Computed values

When the initial uptake of tetrakis(tert-butoxo)hafnium after the inhibitor acetylacetone (enol) (100 Pa; a full layer wherever it stays) on bare Ru(0001) versus amorphous HfO2 with 6.7 OH per nm² (precursor at 10 Pa) is calculated with transition-state theory on optB88-vdW//r2SCAN+rVV10 (no better than guessing on published processes) (remark: r2SCAN+rVV10 missed its lab check on sticking probabilities; first steps on ideal surfaces, not a film's selectivity; one patch of a glass that a learned potential made; the limits are for a further step that takes 1 s or no time; this approach missed its lab check on selectivity; uptake on HfO2 may be too low), the lower estimate of log10 of the relative uptake rate, Ru(0001) vs. HfO₂, at T = 150 °C is 29.4, the lower estimate of log10 of the relative uptake rate, Ru(0001) vs. HfO₂, at T = 250 °C is 24.6, the lower estimate of log10 of the relative uptake rate, Ru(0001) vs. HfO₂, at T = 350 °C is 21.3, the upper limit of log10 of the uptake rate on Ru(0001) over that on HfO₂ at 150 °C is 39.6, the upper limit of log10 of the uptake rate on Ru(0001) over that on HfO₂ at 250 °C is 32.8 and the upper limit of log10 of the uptake rate on Ru(0001) over that on HfO₂ at 350 °C is 28.2.